{"formula": "Ga dangling bond (backed by three N) with added H near the interface of Al2O3 on Al0.25Ga0.75N(0001)", "case": "0.8 Å into the Al0.25Ga0.75N from its (0001) gallium-face interface with Al2O3 (interface 1)", "xc": "r2SCAN", "remark": "one site in one model; this method missed its lab check", "Ga-H bond length (charge state 0) [Å]": 1.534, "harmonic Ga-H stretch wavenumber (charge state 0) [cm-1]": 2117, "anharmonic Ga-H stretch wavenumber (charge state 0) [cm-1]": 2077, "harmonic Ga-D stretch wavenumber (charge state 0) [cm-1]": 1508, "anharmonic Ga-D stretch wavenumber (charge state 0) [cm-1]": 1488}
{"formula": "Ga dangling bond (backed by two Sb and one O) with added H near the interface of Al2O3 on Ga-terminated GaSb(001)", "case": "0.0 Å deep in GaSb, from interface 1 at its cation-terminated top (001) face bordering Al2O3", "xc": "r2SCAN", "remark": "one site in one model; this method missed its lab check", "Ga-H bond length (charge state 0) [Å]": 1.534, "harmonic Ga-H stretch wavenumber (charge state 0) [cm-1]": 2089, "anharmonic Ga-H stretch wavenumber (charge state 0) [cm-1]": 2048, "harmonic Ga-D stretch wavenumber (charge state 0) [cm-1]": 1488, "anharmonic Ga-D stretch wavenumber (charge state 0) [cm-1]": 1467}
{"formula": "N vacancy with added 2 H near the interface of SiO2 on GaN(1-100)", "case": "distance from interface 1 into the GaN: 0.5 Å", "xc": "r2SCAN", "remark": "one site in one model; the defect moves or rebonds away from this site; this method missed its lab check", "Ga-H bond length (charge state +1) [Å]": 1.540, "harmonic Ga-H stretch wavenumber (charge state +1) [cm-1]": 2020, "anharmonic Ga-H stretch wavenumber (charge state +1) [cm-1]": 1959, "harmonic Ga-D stretch wavenumber (charge state +1) [cm-1]": 1439, "anharmonic Ga-D stretch wavenumber (charge state +1) [cm-1]": 1408}